Computed values

According to rev-vdW-DF2 + harmonic transition-state theory, in-diffusion of B at Si/Ti-terminated C54-TiSi2(131) (axes a < b < c, 1.4 B atoms/nm², from its most stable site up to 2.15 Å deep to that 2.15 to 4.3 Å deep) (remark: not checked against measurements; the saddle leads to a state with a displaced host atom) has a decadic logarithm of the 200 °C rate coefficient in s⁻¹ of 0.3, a decadic logarithm of the 300 °C rate coefficient in s⁻¹ of 2.5 and a decadic logarithm of the 400 °C rate coefficient in s⁻¹ of 4.1. At the r2SCAN on r2SCAN+rVV10 geometries level, the adsorbed product of the step O-H* + O-Sn(NMe2)3* → (O)2Sn(NMe2)2* + HNMe2 (earlier: Sn(NMe2)4 binds at O-H and loses NMe2 as HNMe2) on rutile SnO2(110) hydroxylated to 4.7 terminal OH and 4.7 bridging OH per nm² (surface concentration Γ = 0.78 nm⁻²) (remark: the product may have lower forms) shows an E_vac(with adsorbate) − E_vac(without adsorbate) of -0.83 eV. At the r2SCAN level, HfO2 (polar orthorhombic, No. 29) doped with Ca and Ta on 6.25% and 12.5% of the cation sites respectively (fully relaxed, single Hf26Ta4Ca2O64 SQS) (remark: the atoms moved further after the cell was relaxed, which leaves some stress) shows a mean static dielectric constant at fixed strain of 23.8, a static relative permittivity ε_r along the long axis a at constant strain of 20.5, a static dielectric constant along b at fixed strain of 26.5 and an ε_cc(0) at fixed strain, c being the polar axis of 24.4. According to r2SCAN, an O atom (bonded to 3 In; 2.18 Å from the defect) at interstitial H (charge -1; as a hydroxyl; nearest metals In at 2.6 Å, In at 2.7 Å, In at 2.7 Å, In at 2.9 Å and In at 3.5 Å) in amorphous In2O3 (remark: such values missed their lab check; a learned potential made the glass; it may ionize in a larger cell; metals trap two of the electrons, and in HSE06 such forms are almost never as stable as charge +1; includes a lasting rearrangement of the glass) has a ¹⁷O quadrupole coupling constant (C_Q) of 4.57 MHz and a η_Q of 0.74. According to optB88-vdW on rev-vdW-DF2 geometries, an ordered monolayer of the thiol C6H6S (R-SH → RS* + ½ H2, R = phenyl) on bare (111)-oriented nickel surface (areal density 4.81 nm⁻², 2-molecule supercell) (remark: this kind of calculation missed its lab check; such changes were mostly too negative; noisy by about 0.05 eV) has a work-function modification Δϕ due to the coating of -1.88 eV. According to HISS, oxygen vacancy with incorporated sulfur near the interface between amorphous SiO2 and the amorphous InGaZnO4 beneath it (a-SiO2 side of interface 1, d = 0.3 Å) (remark: one site in one model; a metastable level in HSE06; the passivant doesn't stay bonded at the defect; includes a wider rearrangement of the stack; its depth differs with its charge; the same calculation in HSE06 missed its lab check) has an ε(+4/+3) − E_VBM, a-InGaZnO4 of 2.91 eV. At the HSE06 level, a Ga dangling bond (backed by three N) with added OH near the interface of SiO2 on the polar faces of GaN (0.7 Å into the GaN from interface 1, the Ga face, (0001), of GaN against SiO2) (remark: one site in one model; the site was built around H, so may be tight; a lower structure may be missing; its depth differs with its charge; not checked against measurements) shows a binding energy (positive if bound) relative to a free OH radical, charge +1 before and after of 0.97 eV. According to HSE06-D3(BJ)//r2SCAN+rVV10, the etch step *YF + HCl(g) → *YF-Cl + H (on 1 O), where Cl is shared with Y and Y (HCl splitting its H-Cl bond) on fluorinated bixbyite Y2O3(111), with 3.1 bridging F per nm² (at a site with one Y that starts bonded to O at 2.21, O at 2.27, O at 2.30, O at 2.32, O at 2.34 and F at 2.40 Å, 1.94 nm² cell) has a calculated electronic gap of the starting thin slab model, counting surface states of 5.15 eV, an E_HOMO (slab, before reaction, vs. vacuum) of -6.79 eV, a slab conduction band minimum (CBM) including surface states, relative to vacuum, before reaction of -1.63 eV and a calculated post-reaction thin-slab bandgap (products adsorbed, surface states included) of 5.20 eV.